Simulation summary

tetragonal (P42/nmc) ZrO2:Nd with Nd at a cation-site fraction of 6.25% and compensating V_O at an O-site fraction of 1.56%, Zr30Nd2O63 SQS supercell, one configuration, matched to the polar phase's (001) plane at +2% biaxial strain, own lowest-energy orientation by r2SCAN+rVV10 (remark: not checked against measurements; the tetragonal cell is distorted, and is tetragonal only on average) -> shortest edge of the pseudocubic cell 5.092 Å, middle edge of the pseudocubic cell 5.185 Å, longest edge of the pseudocubic cell 5.401 Å
Ni_Ru in Ru(0001) (site depth 4.2 Å) by BEEF-vdW on rescaled rev-vdW-DF2 geometries (remark: the same calculation in rev-vdW-DF2 missed its lab check on pure metals) -> substitution energy (Ni taken from ferromagnetic solid Ni, Ru returned to solid Ru) 0.32 eV
InGaZnO4 in a low-density amorphous state at 5.24 g/cm³, O atom (bonded to 1 In and 2 Zn; 2.63 Å from the defect) at interstitial H (charge -1; as a hydroxyl; nearest metals In at 2.4 Å, In at 2.5 Å, Zn at 2.6 Å, Zn at 2.8 Å and Ga at 3.1 Å) by r²SCAN (remark: such values missed their lab check; a learned potential made the glass; metals trap two of the electrons, and in HSE06 such forms are almost never as stable as charge +1; includes a lasting rearrangement of the glass) -> quadrupole coupling C_Q of ¹⁷O 5.36 MHz, field-gradient asymmetry η 0.30
dried amorphous SiO2, with strained, exposed Si and 1.4 free OH per nm², C atom (bonded to 3 H and O) of intact adsorbed MeOH, coverage 0.69 per nm² by r2SCAN ΔSCF on r2SCAN+rVV10 geometries (remark: its lab check passed, but had no case like this; one small patch, and a learned potential made the glass; the surface is metastable, as it has a lower form) -> core-level C 1s binding energy (from the vacuum level of the adsorbate-free surface, calibrated to one measured line) 293.76 eV
Si, Sb-vacancy complex, S = 1/2 center, net charge -2, point symmetry ~D3d by PBEsol on HSE06 geometries (remark: probably depends on the cell's size; sensitive to the k-mesh) -> net spin on all the Sb atoms 0.06 electrons, net spin on all the Si atoms 0.94 electrons
amorphous gallium-zinc oxide (1:5 Ga:Zn), Zn atom (neighbours O at 1.91, 1.95 and 2.01 Å; H at 1.66 Å; nearest metal Ga at 2.76 Å; 1.5 Å from the defect) at an O vacancy holding one H (charge +1; as H on metal; the missing O was bonded to 1 Ga and 3 Zn; nearest metals Zn at 1.5 Å, Zn at 2.1 Å, Zn at 2.1 Å, Ga at 2.4 Å and Zn at 3.4 Å) by r²SCAN (remark: not checked against measurements; a learned potential made the glass; without the cell's charged background, about 0.2 eV higher per unit of positive charge; with the core hole its sign may differ) -> initial-state Zn 1s binding-energy shift (relative to its element's mean in the defect-free film) 0.96 eV, initial-state Zn 1s binding-energy shift (relative to the same atom without the defect) 0.93 eV
monoclinic HfO2 (P21/c), pair made of H in an interstitial position and N in an interstitial position, spin state with total moment 0 μB for defect charge +2 and 1 μB for defect charge +1, metastable form of the defect at charge +2 by DD-r2SCAN (remark: a lower electronic state was found; one charge is never the lowest (negative U); one vibration describes it poorly; such values missed their lab check) -> Huang Rhys factor (charge +2, from the geometry of charge +1) 35, effective phonon energy (charge +2, along the +2/+1 configuration coordinate) 62 meV, effective phonon energy (charge +1, along the +2/+1 configuration coordinate) 32 meV
amorphous Al2O3 with 7.2 OH groups/nm², Si atom (bonded to N and 3 C) of intact adsorbed SiMe3(NMe2), coverage 0.90 × 10¹⁴ cm⁻² by r2SCAN+rVV10 (remark: one small patch, and a learned potential made the glass; the surface is metastable, as it has a lower form) -> bond length Si-N 1.84 Å, shortest bond length Si-C 1.85 Å, longest bond length Si-C 1.87 Å, height above the adsorbate-free surface's top heavy atom 1.6 Å
Ni(CH2CHCH2)(CH2CHCH) adsorbed on Ni-terminated δ-Ni2Si(100) (axes b < a < c) by rev-vdW-DF2 (remark: this method missed its lab check) -> formation energy (against Ni(s), CH4(g) and H2(g)) 4.81 eV
Mo(C6H6)(CO) adsorbed on O-precovered Mo(110) with 8.0 O atoms per nm², A = 1.12 nm² by optB88-vdW//rev-vdW-DF2 (remark: the same calculation in rev-vdW-DF2 missed its lab check on clean surfaces; the layer rearranges into a higher form than its reference, and a lower one may exist) -> formation energy (against Mo(s), CH4(g), H2O(g) and H2(g)) 6.47 eV
CH2NH(a) → CH2N(a) + H(a) on the Si-terminated (110) face of Mo3Si by optB88-vdW//rev-vdW-DF2 (remark: the same calculation in rev-vdW-DF2 missed its lab check) -> activation barrier from the adsorbed reactant 1.34 eV, energy of the transition state relative to the gas-phase reactant -0.32 eV
freestanding (11-20)-oriented film of wurtzite GaN (P63mc, 10 cation layers thick), +2% in-plane biaxial strain, unpassivated by r2SCAN+rVV10 (remark: not checked against measurements; the k-mesh can miss a band edge) -> electron affinity (from the bulk band edge, mean of both faces) 4.07 eV